Simulation summary

At the PBE level, SmTiFe₅Co₆ (space group Imm2) shows a ΔH_f of -0.11 eV atom⁻¹.
According to PET-OMat-S+D3(BJ) (machine-learned potential), Sr2CaGa3Sn3H3 (space group R3) has a ΔH_f of -0.49 eV atom⁻¹.
According to PBE, SiO2 (space group Fd-3m) has a ΔH_f of -2.80 eV atom⁻¹. Experimentally, it has a formation enthalpy of -905.5 kJ/mol, or -3.128 eV/atom (high cristobalite, 298 K).
According to rSCAN, TaNbC₂ (space group P6̄) (remark: doubtful: it includes the strain energy of another functional's geometry) has a ΔH_f of -0.21 eV atom⁻¹.
According to SCAN, Ag₂PdSn (space group P3m1) (remark: doubtful: it includes the strain energy of another functional's geometry) has a ΔH_f of -0.02 eV atom⁻¹.
At the PET-OMat-S (machine-learned potential) level, gamma-Sn₃N₄ shows a ΔH_f of 0.15 eV atom⁻¹.
According to RPBE, Sc3YAlN5 (space group R3m) (remark: doubtful: it includes the strain energy of another functional's geometry) has a ΔH_f of -1.46 eV atom⁻¹.
At the PBE+D3(BJ) level, PbSn₂O₃ (space group P2₁/m) (remark: doubtful: it includes the strain energy of another functional's geometry) shows a ΔH_f of -1.28 eV atom⁻¹.
According to PBE+D3(BJ), Zr₂SeTe₃ (space group P3m1) has a ΔH_f of -1.00 eV atom⁻¹.
At the WC level, CaSrGe₂O₆ (space group P4/mmm) (remark: doubtful: it includes the strain energy of another functional's geometry) shows a ΔH_f of -2.29 eV atom⁻¹.
According to vdW-DF-C09, Pb₂ZrTiO₆ (space group R3m) (remark: doubtful: it includes the strain energy of another functional's geometry) has a ΔH_f of -2.76 eV atom⁻¹.
According to SevenNet-0 (machine-learned potential), Ce₂SbO₂ (space group I4/mmm) has a ΔH_f of -2.70 eV atom⁻¹.
At the PBE level, Ni₇Al₂Ge₂ (space group P6̄m2) shows a ΔH_f of -0.37 eV atom⁻¹.
At the PET-OMat-S (machine-learned potential) level, SnReS3Te (space group P3m1) (remark: doubtful: it includes the strain energy of another functional's geometry) shows a ΔH_f of -0.07 eV atom⁻¹.
At the PBEsol+D3(BJ) level, LaAgSeTe (space group P2₁/c) shows a ΔH_f of -1.23 eV atom⁻¹.
At the PBE level, FeCo₂PtNi₄ (space group P4mm) shows a ΔH_f of -0.06 eV atom⁻¹.
At the r²SCAN level, Hf₂W₂NbN₅ (space group Cm) (remark: doubtful: it includes the strain energy of another functional's geometry) shows a ΔH_f of -1.02 eV atom⁻¹.
At the PBE+D3(BJ) level, Zr2S3Te (space group P3m1) shows a ΔH_f of -1.31 eV atom⁻¹.
According to PBE, Li₂PdS₂ (space group Immm) has a ΔH_f of -0.89 eV atom⁻¹.
At the PBEsol level, Sc2BiAlO6 (space group P-6m2) shows a ΔH_f of -2.59 eV atom⁻¹.
According to PBE, CaPdCoSb₂ (space group P4̄m2) has a ΔH_f of -0.41 eV atom⁻¹.
According to LDA, PtCoNi6 (space group P4/mmm) (remark: doubtful: it includes the strain energy of another functional's geometry) has a ΔH_f of -0.01 eV atom⁻¹.
At the LDA level, Ni₃Ag₄ (space group I4/mmm) (remark: doubtful: it includes the strain energy of another functional's geometry) shows a ΔH_f of 0.18 eV atom⁻¹.
According to PBEsol, α-NiS has a ΔH_f of -0.38 eV atom⁻¹. In the lab, it shows a formation enthalpy of -0.481 eV/atom (NiAs type, 298 K).
According to PBEsol, InGaN₂ (space group R3̄m) (remark: doubtful: it includes the strain energy of another functional's geometry) has a ΔH_f of 0.05 eV atom⁻¹.
At the revPBE level, HgCdSSe (space group Pmm2) shows a ΔH_f of -0.49 eV atom⁻¹.
At the rSCAN level, Ti3SeS2 (space group P-6m2) (remark: doubtful: it includes the strain energy of another functional's geometry) shows a ΔH_f of -1.53 eV atom⁻¹.
At the PBE level, Ga₆N₅P (space group Cm) (remark: doubtful: it includes the strain energy of another functional's geometry) shows a ΔH_f of -0.34 eV atom⁻¹.
At the MACE-MPA-0 (machine-learned potential) level, Ir₂GeSi (space group P2₁/m) shows a ΔH_f of -0.52 eV atom⁻¹.
According to LAK, SnSiO₄ (space group P3̄m1) has a ΔH_f of -2.06 eV atom⁻¹.
According to PBE, Y₃Co₆Al₂ (space group Im3̄m) has a ΔH_f of -0.33 eV atom⁻¹.
According to PW91, SiSn (space group P6₃mc) has a ΔH_f of 0.17 eV atom⁻¹.